Computed values

We ran r2SCAN meta-GGA on orthorhombic Bi1 K1 Mo1 O6 Sr1(100) surface (space group Pna21, #33) and found that its ionization potential (IP) is 6.14 eV.
We ran r2SCAN meta-GGA on triclinic Fe1 Ge1 Si30(011) surface (space group P1, #1) (without spin polarization) and found that its E_surf is 1.47 J/m2.